1. YPS₄ [P1̄, #2]: r2SCAN+rVV10 elastic constant (C11) 73.5 GPa, elastic constant (C12) 12.1 GPa, elastic constant (C13) 15.2 GPa, elastic constant (C22) 63.5 GPa, elastic constant (C23) 8.5 GPa, elastic constant (C33) 23.9 GPa